Simulation summary

(11-20)-oriented ordered AlAs0.5Sb0.5 surface [#160], 4.2 Å film; WC; E_vac − E_VBM 5.4 eV
WSSe [#160], isolated sheet, 1 layer; DFT (LDA) (remark: doubtful); E_vac − E_VBM 5.7 eV